DFT results

TlOBr (R-3m), orbitals: Br O Tl by r²SCAN+rVV10 => proportion of thallium p states at the bottom of the conduction band of a free-standing single layer 0.0 %